First-principles data

compound & theory & remark & result \\
\hline
amorphous hafnium zirconium lanthanum tellurium oxide (Zr/(Hf+Zr+La+Te) = 0.27, Te/(Hf+Zr+La+Te) = 0.24, La/(Hf+Zr+La+Te) = 0.22) & r2SCAN with HSE06's shift & a learned potential made the glass & calculated optical band gap E_g from the Tauc plot 4.23 eV; refractive index at a wavelength of 633 nm 2.086 \\
amorphous hafnium zirconium aluminum oxide (Zr/(Hf+Zr+Al) = 0.29, Al/(Hf+Zr+Al) = 0.19) & r2SCAN with HSE06's shift & a learned potential made the glass & calculated optical band gap E_g from the Tauc plot 5.35 eV; refractive index at a wavelength of 633 nm 2.066 \\
a-Te-Sb-In (30 at.% Sb and 7 at.% In, balance Te) & r2SCAN with HSE06's shift & a learned potential made the glass; this method failed a lab check: Tauc gap, between like materials & calculated optical band gap E_g from the Tauc plot 0.736 eV \\
a-Te-Sb-Ge (22 at.% Sb and 14 at.% Ge, balance Te) & r2SCAN with HSE06's shift & a learned potential made the glass; this method failed a lab check: Tauc gap, between like materials & calculated optical band gap E_g from the Tauc plot 0.526 eV \\
a-HfLaON (22.6 at.% Hf, 15 at.% La, 51.8 at.% O and 10.6 at.% N) & r2SCAN with HSE06's shift & a learned potential made the glass & calculated optical band gap E_g from the Tauc plot 3.90 eV; refractive index at a wavelength of 633 nm 2.201 \\
amorphous hafnium lanthanum oxide (Hf0.83La0.17O1.915) & r2SCAN with HSE06's shift & a learned potential made the glass & calculated optical band gap E_g from the Tauc plot 5.50 eV; refractive index at a wavelength of 633 nm 2.087 \\
amorphous Hf37Zr36Al27 oxide & r2SCAN with HSE06's shift & a learned potential made the glass & calculated optical band gap E_g from the Tauc plot 5.40 eV; refractive index at a wavelength of 633 nm 2.031 \\
amorphous hafnium aluminum titanium oxide (Al/(Hf+Al+Ti) = 0.36, Ti/(Hf+Al+Ti) = 0.09) & r2SCAN with HSE06's shift & a learned potential made the glass & calculated optical band gap E_g from the Tauc plot 4.72 eV; refractive index at a wavelength of 633 nm 1.987 \\
amorphous tin aluminum germanium oxide (Sn0.79Al0.13Ge0.08O1.935) & r2SCAN with HSE06's shift & a learned potential made the glass & calculated optical band gap E_g from the Tauc plot 2.49 eV; refractive index at a wavelength of 633 nm 2.023 \\
amorphous Zr69Nb21Ge5Te5 oxide & r2SCAN with HSE06's shift & a learned potential made the glass & calculated optical band gap E_g from the Tauc plot 4.41 eV; refractive index at a wavelength of 633 nm 2.199 \\
amorphous Sb20Ge10Se70 & r2SCAN with HSE06's shift & a learned potential made the glass; this method failed a lab check: Tauc gap, between like materials & calculated optical band gap E_g from the Tauc plot 1.45 eV \\
amorphous yttrium hafnium zirconium silicon oxide (Hf/(Y+Hf+Zr+Si) = 0.2, Zr/(Y+Hf+Zr+Si) = 0.2, Si/(Y+Hf+Zr+Si) = 0.05) & r2SCAN with HSE06's shift & a learned potential made the glass & calculated optical band gap E_g from the Tauc plot 5.43 eV; refractive index at a wavelength of 633 nm 2.040 \\
amorphous hafnium lanthanum silicon aluminum oxide (La/(Hf+La+Si+Al) = 0.3, Si/(Hf+La+Si+Al) = 0.22, Al/(Hf+La+Si+Al) = 0.16) & r2SCAN with HSE06's shift & a learned potential made the glass & calculated optical band gap E_g from the Tauc plot 5.87 eV; refractive index at a wavelength of 633 nm 1.885 \\
a-HfMgON (34.9 at.% Hf, 5.2 at.% Mg, 30 at.% O and 30 at.% N) & r2SCAN with HSE06's shift & a learned potential made the glass & calculated optical band gap E_g from the Tauc plot 3.36 eV; refractive index at a wavelength of 633 nm 2.406 \\
a-SiYAlON (31 at.% Si, 7.1 at.% Y, 3.8 at.% Al, 18 at.% O and 40.1 at.% N) & r2SCAN with HSE06's shift & a learned potential made the glass & calculated optical band gap E_g from the Tauc plot 4.43 eV; refractive index at a wavelength of 633 nm 1.983 \\
amorphous aluminum tellurium oxide (Al/(Al+Te) = 0.43) & r2SCAN with HSE06's shift & a learned potential made the glass & calculated optical band gap E_g from the Tauc plot 3.73 eV; refractive index at a wavelength of 633 nm 1.971 \\
a-Se-Si-As (15 at.% Si and 7 at.% As, balance Se) & r2SCAN with HSE06's shift & a learned potential made the glass; this method failed a lab check: Tauc gap, between like materials & calculated optical band gap E_g from the Tauc plot 1.81 eV \\
amorphous lanthanum zirconium silicon oxide (Zr/(La+Zr+Si) = 0.32, Si/(La+Zr+Si) = 0.14) & r2SCAN with HSE06's shift & a learned potential made the glass & calculated optical band gap E_g from the Tauc plot 5.38 eV; refractive index at a wavelength of 633 nm 2.030 \\
a-SiAlON (34 at.% Si, 4.2 at.% Al, 37.1 at.% O and 24.7 at.% N) & r2SCAN with HSE06's shift & a learned potential made the glass & calculated optical band gap E_g from the Tauc plot 5.77 eV; refractive index at a wavelength of 633 nm 1.712 \\
amorphous tin aluminum oxide (Al/(Sn+Al) = 0.37) & r2SCAN with HSE06's shift & a learned potential made the glass & calculated optical band gap E_g from the Tauc plot 2.86 eV; refractive index at a wavelength of 633 nm 1.940 \\
amorphous Si31Se37Te32 & r2SCAN with HSE06's shift & a learned potential made the glass; this method failed a lab check: Tauc gap, between like materials & calculated optical band gap E_g from the Tauc plot 1.62 eV \\
a-Se-Sn-S (14 at.% Sn and 12 at.% S, balance Se) & r2SCAN with HSE06's shift & a learned potential made the glass; this method failed a lab check: Tauc gap, between like materials & calculated optical band gap E_g from the Tauc plot 1.52 eV \\
Hf23.1Zr9.2La3.2O54.8N9.7 glass & r2SCAN with HSE06's shift & a learned potential made the glass & calculated optical band gap E_g from the Tauc plot 3.90 eV; refractive index at a wavelength of 633 nm 2.244 \\
a-Y-La-O (cation ratio Y:La = 67:33) & r2SCAN with HSE06's shift & a learned potential made the glass & calculated optical band gap E_g from the Tauc plot 5.03 eV; refractive index at a wavelength of 633 nm 2.016 \\